Calculated properties

formula & system & functional & remark & internuclear distance r between the attacked phosphorus and the leaving oxygen [Å] & d(P–H) between the attacked atom and the attacking atom from the molecule [Å] & interatomic distance between the reacting molecule's attacking H and the migrating H [Å] & separation between the departing oxygen and the hydrogen being transferred [Å] \\
\hline
phosphosilicate glass with one P to eight Si (modelled as Si32P4O74) & reaction P-O + H2 → P-H + H-O of one molecule with one P-O bond, at one 1.58 Å bond picked for a low product, with the attacked P bonded to 4 O, and the leaving O to 1 P and 1 Si at an angle of 147° to the bond, with the molecule beside it, before it reacts & r²SCAN+rVV10 & the glass is a bond-switching model & 1.58 & 3.55 & 0.75 & 3.34 \\
borophosphosilicate glass with three B and two P to 14 Si (modelled as Si28B6P4O75) & reaction P-O + H2 → P-H + H-O of one molecule with one P-O bond, at one 1.57 Å bond picked for a low product, with the attacked P bonded to 4 O, and the leaving O to 1 P and 1 Si at an angle of 163° to the bond, with the molecule beside it, before it reacts & r²SCAN+rVV10 & the glass is a bond-switching model & 1.57 & 3.32 & 0.75 & 3.17 \\